First-principles data

β-Si₃N₄, Al dopant on a Si site, charge 0, spin 1/2, about Cs symmetry, nucleus: Si with 4 N at 1.72 to 1.77 Å, 1.77 Å from the atom with the most spin, mean of 2 alike; HSE06 (remark: the isotropic part lacks core polarization); principal ²⁹Si hyperfine value (smallest in size): 24.7 MHz; principal ²⁹Si hyperfine value (middle in size): 24.8 MHz; principal ²⁹Si hyperfine value (largest in size): 25.4 MHz
diamond cubic Si (#227), Mn interstitial, charge +2, spin 5/2, about Td symmetry, nucleus: Si with 4 Si at 2.35 to 2.43 Å and 1 Mn at 2.48 Å, 2.48 Å from the atom with the most spin, mean of 4 alike; HSE06 (remark: the isotropic part lacks core polarization); principal ²⁹Si hyperfine value (smallest in size): 2.85 MHz; principal ²⁹Si hyperfine value (middle in size): 2.85 MHz; principal ²⁹Si hyperfine value (largest in size): 5.80 MHz
4H-SiC, Cr dopant on a Si site, 4H polytype, charge -2, spin 2, on the quasi-cubic site of Si, about C3v symmetry, nucleus: Si with 4 C at 1.83 to 1.91 Å, 3.07 Å from the atom with the most spin, mean of 3 alike; HSE06 (remark: the isotropic part lacks core polarization); principal ²⁹Si hyperfine value (smallest in size): -5.02 MHz; principal ²⁹Si hyperfine value (middle in size): -5.10 MHz; principal ²⁹Si hyperfine value (largest in size): -7.14 MHz
low quartz (SiO₂), C dopant on an O site, charge +1, spin 1/2, about C1 symmetry, nucleus: Si with 4 O at 1.59 to 1.64 Å, 4.24 Å from the atom with the most spin; HSE06 (remark: this charge is never the stable one; the isotropic part lacks core polarization); principal ²⁹Si hyperfine value (smallest in size): -8.11 MHz; principal ²⁹Si hyperfine value (middle in size): -8.13 MHz; principal ²⁹Si hyperfine value (largest in size): -10.6 MHz